DFT (r2SCAN) gives tetragonal Mo1 Rh2 Zn1 in P4/mmm a bulk modulus B0 of 233 GPa.
DFT (r2SCAN) predicts that orthorhombic Ca3 Tl5 in Cmcm has a plasma frequency ωp of 3.29 eV, a square root of the mean-square Fermi velocity of 5.52 ×10⁵ m/s, a ρ0 × λ of 26.7 ×10⁻¹⁶ Ω m², a minimum plasma frequency of 3.24 eV, a largest principal value of ωp of 3.40 eV and a product of bulk resistivity and mean free path (ρ0λ) along the optimal axis of 25.6 ×10⁻¹⁶ Ω m².
r2SCAN+U predicts that tetragonal Cs1 Cu2 F7 K2 in I4/mmm has a Cs 5p orbital occupancy per atom of 5.9, a normalized first moment of the occupied Cs 5p projected density of states about the VBM of -5.51 eV, a K 3p orbital occupancy per atom of 6.0, a normalized first moment of the occupied K 3p projected density of states about the VBM of -11.33 eV, a Cu 3d orbital occupancy per atom of 9.1 and a normalized first moment of the occupied Cu 3d projected density of states about the VBM of -3.55 eV.
DFT (r2SCAN) predicts that tetragonal Fe1 Pd12 V3 in P4/mmm has a magnetic moment on the iron atom of 3.62 Bohr magnetons.
DFT (r2SCAN) gives Pd3PtAu6 in P21/m a plasma frequency ωp of 5.70 eV, a square root of the mean-square Fermi velocity of 7.34 ×10⁵ m/s, a ρ0 × λ of 12.0 ×10⁻¹⁶ Ω m², a minimum plasma frequency of 5.60 eV, a largest principal value of ωp of 5.79 eV and a product of bulk resistivity and mean free path (ρ0λ) along the optimal axis of 11.6 ×10⁻¹⁶ Ω m².
DFT (r2SCAN) predicts that orthorhombic Ag1 O6 Pt3 in Cmmm has a C44 of 33.7 GPa, a C55 of 53.6 GPa and a C66 of 127 GPa.
r2SCAN+U predicts that monoclinic Co3 O16 P4 V1 in Pm has a rigidity modulus of 53.8 GPa, a Young's modulus E of 127 GPa, a lateral contraction ratio ν of 0.18, a mass density of 3.75 g/cm^3, a bulk modulus B of 65.8 GPa and a universal anisotropy index A^U of 0.32.
r2SCAN+U predicts that monoclinic Mn1 O6 Sb2 Se1 in C2/c has a bulk modulus B0 of 36 GPa.
DFT (r2SCAN) gives trigonal Cs1 F6 Rb1 Zr1 in P-31c a Bader volume averaged over Cs sites of 38.2 Å3, a Bader volume averaged over Rb sites of 27.0 Å3, a Bader volume averaged over Zr sites of 9.8 Å3 and a Bader volume averaged over F sites of 18.7 Å3.
DFT (r2SCAN) gives monoclinic Au5 Mg1 in C2/m a real permittivity ε′ at 633 nm of -15 and a dielectric loss factor ε″ at 633 nm wavelength of 6.0.
DFT (r2SCAN) gives Ca2NiPt4Ga3 in P-4m2 a ΔHf of -0.8 eV atom⁻¹.
hybrid DFT (HSE06) predicts that orthorhombic Co1 F7 Na2 Zn1 in Imma has a calculated electronic band gap of 3.4 eV.
r2SCAN+rVV10 predicts that rhombohedral La8 P3 Se5 in R-3m has a mean Bader charge on lanthanum atoms of 1.61 e, a mean Bader charge on phosphorus atoms of -1.89 e and a mean Bader charge on selenium atoms of -1.45 e.
r2SCAN shifted to the HSE06 gap predicts that tetragonal H5 Pt1 Rb3 in P4/mbm has a refractive index extrapolated to infinite wavelength of 1.77, an electronic part of the relative permittivity (εel) of 3.15, a n(589 nm) of 1.83, an optical anisotropy Δn in the long-wavelength limit of 0.017, a birefringence (λ = 589 nm) of 0.011 and an Abbe coefficient of 19.
DFT (r2SCAN) gives tetragonal Ca2 Pt3 Ru1 Si4 in P-4m2 (remark: metallic, and in good metals electrons carry most of the heat) a bulk-to-shear modulus ratio of 2.37, a compressional wave velocity of 5.16 km s⁻¹, a sound velocity vT (shear mode) of 2.68 km s⁻¹, an average sound velocity of 3.00 km s⁻¹, a Debye temperature of 347 K and a minimum lattice thermal conductivity κ_min of 0.88 W/m·K.
r2SCAN+rVV10 predicts that monoclinic Ge1 Pd1 Te4 in P2/m has a mean energy of the filled tellurium 5s states measured from the Fermi level of -11.56 eV, a Te 5p orbital occupancy per atom of 4.1 and a mean energy of the filled tellurium 5p states measured from the Fermi level of -3.33 eV.